First-principles data

- SnSi8C in Cm, (010) surface, 7.4 Å film: DFT-PBEsol work function 4.82 eV
- MgSnSr in Pnma, #62, (100) surface, film 4.0 angstroms in thickness: DFT (LDA) work function 3.34 eV
- CaRuSn in P4/nmm, #129, (100) surface, film 9.0 angstroms in thickness: TASK work function 3.15 eV
- BaIr₂Sn₂ in I4/mmm, #139, (101) surface, film 12.5 angstroms in thickness: hybrid DFT (HSE06) work function 3.72 eV
- CInNbTa in P-6m2, #187, (11-20) surface, film 4.7 angstroms in thickness: HISS work function 3.84 eV
- B₂TiW in Pmc2₁, #26, (010) surface, film 4.5 angstroms in thickness: HISS work function 4.58 eV
- As₅Sc₄Ti, (100) film, ~8 Å slab cut parallel to {310} of the cubic parent structure, with Hf occupying the outermost Sc sites: DFT (r2SCAN) work function 4.00 eV
- Mn₂Se₄Ti in Cm, #8, (010) surface, film 8.7 angstroms in thickness: HISS work function 5.70 eV
- BaIr₈P₄ in I4/m, #87, (110) surface, film 22.0 angstroms in thickness: DFT-PBEsol work function 5.25 eV
- N₂OZr₆ in Pnnm, #58, (001) surface, film 14.6 angstroms in thickness: DFT (r2SCAN) work function 2.97 eV
- Mo₂V₅, (100) film, ~9 Å slab cut parallel to {332} of the cubic parent structure, with Nb occupying the outermost V sites: DFT-PBEsol work function 3.61 eV
- PdTi₂, (101) film, approx. thickness 12 Å, Mg instead of the outermost Ti: DFT (r2SCAN) work function 3.32 eV